argutite (GeO2), cobalt-on-germanium substitution, charge -2, spin 3/2, about D2h symmetry / DD-PBE0 on HSE06 geometries / integrated spin density summed over all Co sites 2.72 electrons / integrated spin density summed over all Ge sites 0.01 electrons / integrated spin density summed over all O sites 0.27 electrons